{"compound": "thorite (thorium(IV) silicate)", "method": "DFT-r2SCAN", "strongest infrared line [cm-1]": 829, "strongest infrared line's intensity [km/mol]": 2497, "total infrared intensity [km/mol]": 5990, "highest polar longitudinal frequency [cm-1]": 1038}
{"compound": "BaSr2CaTe4", "space_group": "P2/m, No. 10", "method": "r2SCAN+rVV10 and r2SCAN", "strongest infrared line [cm-1]": 113, "strongest infrared line's intensity [km/mol]": 288, "total infrared intensity [km/mol]": 1471, "highest polar longitudinal frequency [cm-1]": 185}